First-principles data

Calculations on the (001) surface of SiN2 (space group Pa-3) (6.7 Å film) with DFT-r2SCAN yield a surface energy γ of 2.53 J/m2.

Calculations on the (101) surface of Mg5Cu4Zn (space group P4/mmm) (9.2 Å film) with optPBE-vdW (remark: doubtful: it includes the strain energy of another functional's geometry) yield a surface energy γ of 1.12 J/m2.

With r2SCAN+SOC, we obtain for the (11-20) surface of ZrV3C4 (space group R-3m) (6.0 Å film) (remark: doubtful: it includes the strain energy of another functional's geometry) a surface energy γ of 2.88 J/m2.

With PET-MAD-S 1.6 (machine-learned potential), we obtain for the (100) surface of monoclinic Rh3Pt7 (space group No. 12) (thickness t = 6.9 Å) a surface energy γ of 2.18 J/m2.

Calculations on the (001) surface of orthorhombic Mg2GeO4 (space group No. 70) (thickness t = 13.5 Å) with vdW-DF2 (remark: doubtful: it includes the strain energy of another functional's geometry) yield a surface energy γ of 1.11 J/m2.

Calculations on the (110) surface of cubic MgCu2In (space group No. 225) (thickness t = 6.6 Å) with DFT-PBEsol yield a surface energy γ of 1.03 J/m2.

Calculations on the (100) surface of tetragonal Hf8Si (space group No. 139) (thickness t = 9.3 Å) with PET-OMat-S (machine-learned potential) yield a surface energy γ of 1.82 J/m2.

Calculations on the (10-10) surface of Y3Rh2PdIn3 (space group P-62m) (19.4 Å film) with WC (remark: doubtful: it includes the strain energy of another functional's geometry) yield a surface energy γ of 1.48 J/m2.

With MACE-MPA-0 (machine-learned potential), we obtain for the (110) surface of GdCrO4 (space group I41/amd) (5.1 Å film) a surface energy γ of 0.72 J/m2.

Calculations on the (11-20) surface of CaHgBr2 (space group R-3m) (8.3 Å film) with DFT (LDA) yield a surface energy γ of 0.26 J/m2.

With BEEF-vdW, we obtain for the (101) surface of tetragonal Cs2Ga3 (space group No. 139) (thickness t = 11.6 Å) (remark: doubtful: it includes the strain energy of another functional's geometry) a surface energy γ of 0.04 J/m2.

Calculations on the (11-20) surface of hexagonal Ca5ZnPb3 (space group No. 193) (thickness t = 9.4 Å) with DFT-r2SCAN yield a surface energy γ of 0.82 J/m2.

With PET-OMAD-S (machine-learned potential), we obtain for the (110) surface of Au5Zn2 (space group C2/c) (9.1 Å film) a surface energy γ of 1.02 J/m2.

Calculations on the (001) surface of orthorhombic Sc2InN (space group No. 63) (thickness t = 9.0 Å) with DFT-HSE06 (remark: doubtful: it includes the strain energy of another functional's geometry) yield a surface energy γ of 1.03 J/m2.

Calculations on the (100) surface of orthorhombic Cs2Te3 (space group No. 71) (thickness t = 8.8 Å) with DFT (LDA) (remark: doubtful: it includes the strain energy of another functional's geometry) yield a surface energy γ of 0.27 J/m2.

Calculations on the (001) surface of monoclinic K2IrO4 (space group No. 12) (thickness t = 17.4 Å) with DFT-r2SCAN yield a surface energy γ of 0.43 J/m2.